Calculated properties

orthorhombic MgB2C2 (#58), strained +3.6% in shear between [010] and [001] by DFT (r2SCAN) => elastic strain energy 2.484 meV per atom, τ 2.401 GPa
orthorhombic Sc4Se3SCl4 (#42), +1% isotropic strain within the (001) plane by DFT (LDA) => elastic strain energy 2.021 meV per atom, ⟨σ_∥⟩ (tension positive) 1.408 GPa